Calculated properties

Within r²SCAN, ScHfZr4 [Immm] is found to have an avg. Im ε_inter for λ from 800 to 2500 nm of 44. CaCu2P2 [P4/nmm] was studied in r²SCAN, where its avg. Im ε_inter for λ from 800 to 2500 nm equals 15. YMg₂Pt₉ [R-3m] was studied in r²SCAN, where its avg. Im ε_inter for λ from 800 to 2500 nm equals 57. Within r²SCAN, Pd₅Zn [R32] is found to have an avg. Im ε_inter for λ from 800 to 2500 nm of 43.